Crystal & Space group & Method & Formation energy [eV per atom] & observed \\
\hline
zinc-blende BP & F$\bar{4}$3m, cubic & DFT-PBE & -0.4 & formation enthalpy = -27.6 kcal/mol (cubic, 298 K) \\